Computed values

* diffusion of Zn along the Σ3 (112) symmetric tilt grain boundary with a [1-10] tilt axis in bcc Mo: DFT-r2SCAN (remark: this method missed its lab check) energy change on segregation from the lowest-energy site in bulk Mo (negative if energetically favourable) -0.20 eV